First-principles data

oxygen-vacancy–nitrogen complex near the interface of an amorphous Al2O3 film on amorphous In3GaZn2O8 (z = 6.7 Å into amorphous In3GaZn2O8, with z = 0 at interface 2) was studied in HSE06 hybrid DFT (remark: one site in one model), where its total spin moment in charge state +4 equals 1 μ_B, its length of the shortest bond formed by the N atom, with O, charge state +4 equals 1.279 Å, its IAO atomic charge of N for the defect in charge state +4 equals 0.12 e and its largest Hirshfeld atomic magnetic moment, on N, in charge state +4 equals 0.54 μ_B.

O-vacancy defect near the interface between Al2O3 and Al0.25Ga0.75N(0001) (a-Al2O3/Al0.25Ga0.75N(000-1) N-face, interface 2, 2.9 Å into the a-Al2O3, site bonded to 3 Al) was studied in HSE06 hybrid DFT (remark: one site in one model), where its total spin moment in charge state +1 equals 1 μ_B, its nearest Al–Al spacing across the vacancy for q = +1 equals 2.83 Å and its largest Hirshfeld atomic magnetic moment, on Al, in charge state +1 equals 0.33 μ_B.

Within HSE06 hybrid DFT, interstitial H near the interface of SiO2 on Si0.75Ge0.25(110) strained to Si (5.2 Å into the amorphous SiO2 from interface 2, bonded to 1 O at charge +1, bonded to 1 Si at charge -1) (remark: one site in one model; its depth differs with its charge) is found to have a total spin moment in charge state +1 of 0.00 μ_B, a length of the shortest bond formed by the H atom, with O, charge state +1 of 0.997 Å and an IAO atomic charge of H for the defect in charge state +1 of 0.43 e.

Within HSE06 hybrid DFT, model 2 of the a-SiO2/a-InGaZnO4 interface with a nearby O vacancy and added N (z = 2.3 Å into amorphous InGaZnO4, with z = 0 at interface 1) (remark: one site in one model) is found to have a total spin moment in charge state 0 of 1 μ_B, a length of the shortest bond formed by the N atom, with Ga, charge state 0 of 1.903 Å, an IAO atomic charge of N for the defect in charge state 0 of -0.83 e and a largest Hirshfeld atomic magnetic moment, on N, in charge state 0 of 0.79 μ_B.

O vacancy in the vicinity of the a-Al2O3/a-HfO2 interface (a-Al2O3 side, 5.1 Å from interface 2, site with 3 Al nearest neighbors) was studied in HSE06 hybrid DFT (remark: one site in one model), where its total spin moment in charge state +1 equals 1 μ_B, its nearest Al–Al spacing across the vacancy for q = +1 equals 2.97 Å and its largest Hirshfeld atomic magnetic moment, on Al, in charge state +1 equals 0.39 μ_B.

free-standing 1T-ZrSe2 monolayer with H at the Se site was studied in HSE06 hybrid DFT (remark: a carrier spreads over the cell; such sites, shapes and spins missed their lab check), where its net magnetic moment from spin at q = 0 equals 1 μ_B, its separation between the H atom and its closest neighbour, Zr, for q = 0 equals 2.31 Å and its atomic charge of H by Bader partitioning, total charge 0 equals -0.66 e.

Within HSE06 hybrid DFT, a silicon dangling bond (three carbon neighbors) with added hydrogen near the interface between SiO2 and the polar faces of 4H-SiC (model 2) (depth 0.8 Å in the 4H-SiC, SiO2 on Si-face (0001), interface 1) (remark: one site in one model) is found to have a total spin moment in charge state 0 of 0.00 μ_B.

defect complex V_O + 2 H near the heterointerface of an amorphous Al2O3 film on amorphous InGaZnO4 (z = 0.7 Å into amorphous InGaZnO4, with z = 0 at interface 2) was studied in HSE06 hybrid DFT (remark: one site in one model; the passivant doesn't stay bonded at the defect; its depth differs with its charge), where its total spin moment in charge state +4 equals 0.00 μ_B.

Within HSE06 hybrid DFT, Al_In with added H near the a-HfO2/a-In3GaZn2O8 interface (z = 3.3 Å into amorphous In3GaZn2O8, with z = 0 at interface 1) (remark: one site in one model; its depth differs with its charge) is found to have a total spin moment in charge state +3 of 0.00 μ_B.

Within HSE06 hybrid DFT, H interstitial near the amorphous HfO2/amorphous SiO2 interface (depth of 5.5 Å in amorphous HfO2 from interface 2, 1 O neighbor(s) in charge state +2, 3 Hf neighbor(s) in charge state -1) (remark: one site in one model; the H stays a proton, with its electrons on the stack's own atoms) is found to have a total spin moment in charge state 0 of 1 μ_B, a length of the shortest bond formed by the H atom, with O, charge state 0 of 0.967 Å, an IAO atomic charge of H for the defect in charge state 0 of 0.39 e and a largest Hirshfeld atomic magnetic moment, on Hf, in charge state 0 of 0.35 μ_B.

Within HSE06 hybrid DFT, 1T-HfS2 (monolayer, free-standing), defect: V_S (remark: a carrier spreads over the cell; such sites, shapes and spins missed their lab check) is found to have a net magnetic moment from spin at q = +1 of 1 μ_B.

Within HSE06 hybrid DFT, I on Te's site in free-standing monolayer 2H-MoTe2 (remark: such sites, shapes and spins missed their lab check) is found to have a net magnetic moment from spin at q = +1 of 0.0 μ_B, a separation between the I atom and its closest neighbour, Mo, for q = +1 of 2.72 Å, an atomic charge of I by Bader partitioning, total charge +1 of -0.29 e, a separation between the I atom and its closest neighbour, Mo, for q = 0 of 2.74 Å, an atomic charge of I by Bader partitioning, total charge 0 of -0.32 e and a separation between the I atom and its closest neighbour, Mo, for q = -1 of 2.78 Å.

Within HSE06 hybrid DFT, La_Mo in free-standing monolayer 2H-MoS2 (remark: such sites, shapes and spins missed their lab check) is found to have a net magnetic moment from spin at q = -2 of 1 μ_B, a separation between the La atom and its closest neighbour, S, for q = -2 of 2.71 Å and an atomic charge of La by Bader partitioning, total charge -2 of 1.60 e.

the W adatom defect in free-standing monolayer WSi2N4 was studied in HSE06 hybrid DFT (remark: such sites, shapes and spins missed their lab check), where its net magnetic moment from spin at q = +1 equals 5 μ_B, its net magnetic moment from spin at q = 0 equals 6 μ_B and its net magnetic moment from spin at q = -1 equals 5 μ_B.

a Si dangling bond back-bonded to three N atoms near the interface of Si3N4 on the polar faces of Al0.25Ga0.75N (depth 1.0 Å in a-Si3N4 from interface 2 with the N face (000-1) of Al0.25Ga0.75N) was studied in HSE06 hybrid DFT (remark: one site in one model), where its total spin moment in charge state -1 equals 0.00 μ_B, its length of the shortest bond formed by the Si atom, with N, charge state -1 equals 1.864 Å and its IAO atomic charge of Si for the defect in charge state -1 equals 0.65 e.

Within HSE06 hybrid DFT, an interface-adjacent O vacancy for o-Hf0.5Zr0.5O2(100) on a-SiO2 (0.3 Å into the orthorhombic Hf0.5Zr0.5O2 from interface 1, at a site bonded to 1 Hf + 1 Si + 1 Zr) (remark: one site in one model) is found to have a total spin moment in charge state 0 of 0.00 μ_B and a minimum Si-Zr distance across the vacancy (q = 0) of 2.86 Å.

Within HSE06 hybrid DFT, Bi_Se in free-standing monolayer 2H-WSe2 (remark: the spin is unsure; such sites, shapes and spins missed their lab check) is found to have a net magnetic moment from spin at q = +1 of 2 μ_B.

Within HSE06 hybrid DFT, oxygen-vacancy–hydrogen complex near the interface of an amorphous Al2O3 film on amorphous InGa3Zn2O8 (z = 0.8 Å into amorphous InGa3Zn2O8, with z = 0 at interface 2) (remark: one site in one model; the passivant doesn't stay bonded at the defect) is found to have a total spin moment in charge state +2 of 1 μ_B, a length of the shortest bond formed by the H atom, with O, charge state +2 of 1.001 Å, an IAO atomic charge of H for the defect in charge state +2 of 0.36 e and a largest Hirshfeld atomic magnetic moment, on Ga, in charge state +2 of 0.22 μ_B.

Within HSE06 hybrid DFT, oxygen vacancy near the GeO2/Ge(001) interface (a-GeO2 side, 4.9 Å from interface 2, site with 2 Ge nearest neighbors) (remark: one site in one model) is found to have a total spin moment in charge state +1 of 1 μ_B, a nearest Ge–Ge spacing across the vacancy for q = +1 of 4.93 Å and a largest Hirshfeld atomic magnetic moment, on Ge, in charge state +1 of 0.60 μ_B.

Within HSE06 hybrid DFT, Ga on B's site beside a vacancy of N in free-standing monolayer h-BN (remark: such sites, shapes and spins missed their lab check) is found to have a net magnetic moment from spin at q = -1 of 0.0 μ_B, a separation between the Ga atom and its closest neighbour, N, for q = -1 of 1.95 Å and an atomic charge of Ga by Bader partitioning, total charge -1 of 0.72 e.

Within HSE06 hybrid DFT, Sc_Mo in free-standing monolayer 2H-MoSe2 (remark: the spin is unsure; such sites, shapes and spins missed their lab check) is found to have a net magnetic moment from spin at q = 0 of 3 μ_B and a net magnetic moment from spin at q = -1 of 2 μ_B.

a Se vacancy with added 2 H near the interface of amorphous HfO2 on monolayer WSe2 (1.6 Å inside the WSe2 monolayer, measured from interface 1) was studied in HSE06+D3(BJ) (remark: one site in one model), where its total spin moment in charge state 0 equals 0.00 μ_B.

Within HSE06 hybrid DFT, an adatom of O on free-standing monolayer WS2 (2H) under 2% biaxial compression (remark: such sites, shapes and spins missed their lab check) is found to have a net magnetic moment from spin at q = 0 of 0.0 μ_B, a separation between the O atom and its closest neighbour, S, for q = 0 of 1.47 Å, a Δz of O above the outermost atomic plane (q = 0) of 1.37 Å, an atomic charge of O by Bader partitioning, total charge 0 of -1.26 e, a net magnetic moment from spin at q = -1 of 1 μ_B and a separation between the O atom and its closest neighbour, S, for q = -1 of 1.48 Å.

Within HSE06 hybrid DFT, the Ti adatom on free-standing penta-PdS2 monolayer (remark: such sites, shapes and spins missed their lab check) is found to have a net magnetic moment from spin at q = -1 of 1 μ_B, a separation between the Ti atom and its closest neighbour, S, for q = -1 of 2.17 Å, an atomic charge of Ti by Bader partitioning, total charge -1 of 1.80 e, a net magnetic moment from spin at q = -2 of 0.0 μ_B, a separation between the Ti atom and its closest neighbour, S, for q = -2 of 2.18 Å and an atomic charge of Ti by Bader partitioning, total charge -2 of 1.81 e.

Within HSE06 hybrid DFT, Si dangling bond with two Si and one O back bonds near the interface of Si(001) with an Al2O3/SiO2 stack (0.5 Å into the silicon from its lower (001) interface with SiO2 (interface 4)) (remark: one site in one model) is found to have a total spin moment in charge state +1 of 0.00 μ_B, a length of the shortest bond formed by the Si atom, with O, charge state +1 of 1.609 Å and an IAO atomic charge of Si for the defect in charge state +1 of 0.86 e.

Within HSE06 hybrid DFT, an O vacancy near the SiO2/GaN interface, polar faces of GaN (a-SiO2/GaN(0001) Ga-face, interface 1, 5.8 Å into the a-SiO2, site bonded to 2 Si) (remark: one site in one model) is found to have a total spin moment in charge state +2 of 0.00 μ_B and a nearest Si–Si spacing across the vacancy for q = +2 of 5.90 Å.

oxygen vacancy near the SiO2/Si(110) interface (a-SiO2 side, 4.7 Å from interface 2, site with 2 Si nearest neighbors) was studied in HSE06 hybrid DFT (remark: one site in one model), where its total spin moment in charge state +1 equals 1 μ_B, its nearest Si–Si spacing across the vacancy for q = +1 equals 4.64 Å and its largest Hirshfeld atomic magnetic moment, on Si, in charge state +1 equals 0.66 μ_B.

a lone Cl adatom on free-standing phosphorene-like (puckered) monolayer GeS was studied in HSE06 hybrid DFT (remark: such sites, shapes and spins missed their lab check), where its net magnetic moment from spin at q = +1 equals 0.0 μ_B, its separation between the Cl atom and its closest neighbour, Ge, for q = +1 equals 2.13 Å, its Δz of Cl above the outermost atomic plane (q = +1) equals 1.59 Å, its atomic charge of Cl by Bader partitioning, total charge +1 equals -0.51 e, its net magnetic moment from spin at q = 0 equals 1 μ_B and its separation between the Cl atom and its closest neighbour, Ge, for q = 0 equals 2.25 Å.

Within HSE06 hybrid DFT, O vacancy in the vicinity of the a-SiO2/a-Al2O3 interface (a-SiO2 side, 4.7 Å from interface 1, site with 2 Si nearest neighbors) (remark: one site in one model) is found to have a total spin moment in charge state 0 of 0.00 μ_B and a nearest Si–Si spacing across the vacancy for q = 0 of 2.44 Å.

one Ne atom on free-standing monolayer 1H-MoS2 with O in place of one S of the upper face (at the TS for diffusion through the layer) was studied in RPBE-D3(0) on r²SCAN+rVV10 geometries (remark: bonds of the sheet break open; new bonds form within the sheet), where its net spin moment equals 2 μ_B.

a vacant Si site near the interface between a pseudomorphic Si0.5Ge0.5 layer and its Si(001) substrate (7.7 Å into Si0.5Ge0.5 from interface no. 1, site having 2 Ge and 2 Si atoms as bonding partners) was studied in HSE06 hybrid DFT (remark: one site in one model), where its total spin moment in charge state -2 equals 0.00 μ_B and its minimum Si-Ge distance across the vacancy (q = -2) equals 2.91 Å.

Within HSE06 hybrid DFT, In on Hf's site near the interface of amorphous HfO2 on amorphous InGaZn4O7 (1.1 Å into the amorphous HfO2 from interface 1, at a site bonded to 7 O) (remark: one site in one model) is found to have a total spin moment in charge state 0 of 1 μ_B, a length of the shortest bond formed by the In atom, with O, charge state 0 of 2.032 Å, an IAO atomic charge of In for the defect in charge state 0 of 1.16 e and a largest Hirshfeld atomic magnetic moment, on O, in charge state 0 of 0.81 μ_B.